Within r²SCAN, F bound to the C vacancy in MoC [P-6m2] (F next to 6 Mo and 8 C) is found to have a shortest F-Mo distance of 2.27 Å, a shortest F-C distance of 2.80 Å and a distance of F from the nearest ideal C site (a vacated one) of 0.00 Å.